DFT results

Calculations on InGaNAs (R3m) (under uniaxial strain of +2% in the [0001] direction, other dimensions fixed) with DFT-PBE yield an average nearest-neighbour interatomic distance of 2.170 Å, a smallest first-neighbour distance of gallium of 1.977 Å and a longest Ga–neighbour distance in the first coordination sphere of 1.977 Å.